Computed values

crystal	symmetry	method	result
Bi₂Ti₂O₇	Fd3̄m	r2SCAN shifted to the HSE06 gap + SOC	long-wavelength index of refraction 2.65; clamped-ion dielectric permittivity ε(∞) 7.00; refractive index n (λ = 589 nm) 2.83; Abbe number (νd) 12; direct optical absorption onset E_onset at 1 μm⁻¹ 3.52 eV; theoretical onset–gap separation (E_onset − E_gap) 0.04 eV
CuN₄S₄Cl₂	Pnma	r2SCAN+rVV10 shifted to the HSE06 gap	long-wavelength index of refraction 2.15; clamped-ion dielectric permittivity ε(∞) 4.63; refractive index n (λ = 589 nm) 2.27; long-wavelength birefringence 0.276; birefringence at 589 nm 0.371; Abbe number (νd) 11
Cs₂MnBr₅	P4/mmm	r2SCAN+U+rVV10 shifted to the HSE06 gap	long-wavelength index of refraction 1.93; clamped-ion dielectric permittivity ε(∞) 3.74; refractive index n (λ = 589 nm) 2.06; long-wavelength birefringence 0.251; birefringence at 589 nm 0.434; direct optical absorption onset E_onset at 1 μm⁻¹ 1.54 eV
Rb₄SnO₄	P1̄	r2SCAN shifted to the HSE06 gap	long-wavelength index of refraction 1.68; clamped-ion dielectric permittivity ε(∞) 2.83; refractive index n (λ = 589 nm) 1.71; long-wavelength birefringence 0.021; birefringence at 589 nm 0.022; Abbe number (νd) 28
VBO₄	I4̄	r2SCAN shifted to the HSE06 gap	long-wavelength index of refraction 1.89; clamped-ion dielectric permittivity ε(∞) 3.57; refractive index n (λ = 589 nm) 1.95; long-wavelength birefringence 0.008; birefringence at 589 nm 0.011; Abbe number (νd) 20
C₂₂H₁₈O₈Zn	C2	r2SCAN+rVV10 shifted to the HSE06 gap	long-wavelength index of refraction 1.83; clamped-ion dielectric permittivity ε(∞) 3.36; refractive index n (λ = 589 nm) 1.92; long-wavelength birefringence 0.160; birefringence at 589 nm 0.198; Abbe number (νd) 10
K₃CaNi₂F₉	P3̄m1	r2SCAN+U shifted to the HSE06 gap	long-wavelength index of refraction 1.47; clamped-ion dielectric permittivity ε(∞) 2.17; refractive index n (λ = 589 nm) 1.48; long-wavelength birefringence 0.001; birefringence at 589 nm 0.001; Abbe number (νd) 82
CeSI	Pbca	r2SCAN+rVV10 shifted to the HSE06 gap	long-wavelength index of refraction 2.25; clamped-ion dielectric permittivity ε(∞) 5.05; refractive index n (λ = 589 nm) 2.34; long-wavelength birefringence 0.066; birefringence at 589 nm 0.079; Abbe number (νd) 16